Simulation summary

formula	case	method	remark	activation free energy at 25 °C (largest rise from the reactants or any earlier minimum) [kJ mol⁻¹]
aqueous-phase Si–Si bond scission in the Si(SiH3)F2-SiH3 cluster model of Si through acid hydrolysis by H3O⁺	explicit solvation by 3 further H2O, 1 mol dm⁻³ etchant, associative mechanism as an alternative to the lowest route found	ωB97M-V/SMD//B3LYP-D4	this method missed its lab check; probably too high, as the hydronium must stay beside the bond	152.7